{"formula": "zinc-blende GaP", "case": "complex formed by a vacancy on the gallium sublattice and an interstitial hydrogen atom, charge -2, C3v symmetry, local vibrational mode: the highest of 3, mainly a stretch of P-H", "xc": "HSE06 at r²SCAN's lattice", "harmonic vibrational frequency (64-site supercell, single k-point) [cm^-1]": 2351}